Ta2Pt (#140) | MS-PBEl | volume 17.3 Å³ per atom